compound, symmetry, system, theory, remark, result
monoclinic HfO2, P21/c, "Cd on Hf's site, net spin 0 μB at charge 0 and 1 μB at charge -1", r²SCAN, one charge is never the lowest (negative U); such values missed their lab check, "relaxation energy (charge -1, from the geometry of charge 0) 4.02 eV"
4H-silicon carbide, -, "F substitutional on C (F(C)), k-type C site, M = 0 μB (q = +3), M = 1 μB (q = +2), metastable structure at q = +3", r²SCAN, one charge is never the lowest (negative U); such values missed their lab check, "relaxation energy (charge +3, from the geometry of charge +2) 0.69 eV; Huang Rhys factor (charge +3, from the geometry of charge +2) 20; effective phonon energy (charge +3, along the +3/+2 configuration coordinate) 31 meV; relaxation energy (charge +2, from the geometry of charge +3) 0.37 eV; Huang Rhys factor (charge +2, from the geometry of charge +3) 9.7; effective phonon energy (charge +2, along the +3/+2 configuration coordinate) 31 meV"
silicon-I, -, "interstitial Sc (Sc(i)), spin-polarized, total moment 2 μB at charge state +1 and 3 μB at charge state 0", HISS, the spin is unsure; such values missed their lab check, "relaxation energy (charge +1, from the geometry of charge 0) 0.06 eV; Huang Rhys factor (charge +1, from the geometry of charge 0) 2.2; effective phonon energy (charge +1, along the +1/0 configuration coordinate) 29 meV; relaxation energy (charge 0, from the geometry of charge +1) 0.06 eV; Huang Rhys factor (charge 0, from the geometry of charge +1) 1.9; effective phonon energy (charge 0, along the +1/0 configuration coordinate) 28 meV"
zinc-blende ZnS, "F-43m, No. 216", "Sn substitutional on Zn (Sn(Zn)), spin-polarized, total moment 1 μB at charge state +1 and 0 μB at charge state 0", r²SCAN, such values missed their lab check, "relaxation energy (charge +1, from the geometry of charge 0) 0.51 eV; Huang Rhys factor (charge +1, from the geometry of charge 0) 17; effective phonon energy (charge +1, along the +1/0 configuration coordinate) 28 meV; relaxation energy (charge 0, from the geometry of charge +1) 0.55 eV; Huang Rhys factor (charge 0, from the geometry of charge +1) 19; effective phonon energy (charge 0, along the +1/0 configuration coordinate) 27 meV"
quartz (silicon dioxide), "P3221, No. 154", "interstitial K (K(i)), spin-polarized, total moment 0 μB at charge state +1 and 1 μB at charge state 0", r²SCAN, one charge is never the lowest (negative U); such values missed their lab check, "relaxation energy (charge +1, from the geometry of charge 0) 3.31 eV"
beta-Ga2O3, C2/m, "N on O's site, on the O site with 3 Ga neighbours at a mean 1.91 Å, net spin 0 μB at charge +3 and 1 μB at charge +2, in a metastable form at charge +3", DD-r2SCAN, one charge is never the lowest (negative U); a lower electronic state was found; such values missed their lab check, "relaxation energy (charge +3, from the geometry of charge +2) 1.53 eV; Huang Rhys factor (charge +3, from the geometry of charge +2) 39; effective phonon energy (charge +3, along the +3/+2 configuration coordinate) 35 meV; relaxation energy (charge +2, from the geometry of charge +3) 1.64 eV; Huang Rhys factor (charge +2, from the geometry of charge +3) 42; effective phonon energy (charge +2, along the +3/+2 configuration coordinate) 35 meV"
β-silicon nitride, "P63/m, No. 176", "Os substitutional on Si (Os(Si)), spin-polarized, total moment 0 μB at charge state -2 and 1 μB at charge state -3", HSE06, one charge is never the lowest (negative U); the spin is unsure; such values missed their lab check, "relaxation energy (charge -2, from the geometry of charge -3) 1.23 eV; Huang Rhys factor (charge -2, from the geometry of charge -3) 27; effective phonon energy (charge -2, along the -2/-3 configuration coordinate) 40 meV; relaxation energy (charge -3, from the geometry of charge -2) 0.92 eV; Huang Rhys factor (charge -3, from the geometry of charge -2) 22; effective phonon energy (charge -3, along the -2/-3 configuration coordinate) 35 meV"
InGaZnO4, P2/m, "Zn on Ga's site next to a vacancy of O, with its cations ordered, on the O site with 2 Ga + 2 Zn neighbours at a mean 1.99 Å, net spin 1 μB at charge 0 and 0 μB at charge -1", DD-r2SCAN, one charge is never the lowest (negative U); such values missed their lab check, "relaxation energy (charge 0, from the geometry of charge -1) 1.29 eV; Huang Rhys factor (charge 0, from the geometry of charge -1) 60; effective phonon energy (charge 0, along the 0/-1 configuration coordinate) 18 meV; relaxation energy (charge -1, from the geometry of charge 0) 0.97 eV; Huang Rhys factor (charge -1, from the geometry of charge 0) 38; effective phonon energy (charge -1, along the 0/-1 configuration coordinate) 21 meV"
CuAu-I ordered InGaAs2, P-4m2, "Tc on Ga's site, net spin 1 μB at charge +1 and 0 μB at charge 0", HISS, such values missed their lab check, "relaxation energy (charge +1, from the geometry of charge 0) 0.08 eV; Huang Rhys factor (charge +1, from the geometry of charge 0) 4.1; effective phonon energy (charge +1, along the +1/0 configuration coordinate) 19 meV; relaxation energy (charge 0, from the geometry of charge +1) 0.09 eV; Huang Rhys factor (charge 0, from the geometry of charge +1) 4.0; effective phonon energy (charge 0, along the +1/0 configuration coordinate) 20 meV"
wurtzite gallium(III) nitride, "P63mc, No. 186", "Si substitutional on N (Si(N)), spin-polarized, total moment 1 μB at charge state 0 and 0 μB at charge state -1", DD-r2SCAN, such values missed their lab check, "relaxation energy (charge 0, from the geometry of charge -1) 0.52 eV; Huang Rhys factor (charge 0, from the geometry of charge -1) 12; effective phonon energy (charge 0, along the 0/-1 configuration coordinate) 38 meV; relaxation energy (charge -1, from the geometry of charge 0) 0.57 eV; Huang Rhys factor (charge -1, from the geometry of charge 0) 12; effective phonon energy (charge -1, along the 0/-1 configuration coordinate) 41 meV"
zinc-blende Si0.5Ge0.5, "F-43m, No. 216", "Rh substitutional on Si (Rh(Si)), ordered compound, not a random alloy, M_tot(q = +1) = 0 μB, M_tot(q = 0) = 1 μB", HSE06, the same atoms are lower as another defect; such values missed their lab check, "relaxation energy (charge +1, from the geometry of charge 0) 0.15 eV; Huang Rhys factor (charge +1, from the geometry of charge 0) 12; effective phonon energy (charge +1, along the +1/0 configuration coordinate) 13 meV; relaxation energy (charge 0, from the geometry of charge +1) 0.14 eV; Huang Rhys factor (charge 0, from the geometry of charge +1) 12; effective phonon energy (charge 0, along the +1/0 configuration coordinate) 12 meV"
m-zirconium oxide, -, "W substitutional on Zr (W(Zr)), spin-polarized, total moment 0 μB at charge state +2 and 1 μB at charge state +1", HSE06, such values missed their lab check, "relaxation energy (charge +2, from the geometry of charge +1) 0.89 eV; Huang Rhys factor (charge +2, from the geometry of charge +1) 15; effective phonon energy (charge +2, along the +2/+1 configuration coordinate) 53 meV; relaxation energy (charge +1, from the geometry of charge +2) 0.93 eV; Huang Rhys factor (charge +1, from the geometry of charge +2) 16; effective phonon energy (charge +1, along the +2/+1 configuration coordinate) 52 meV"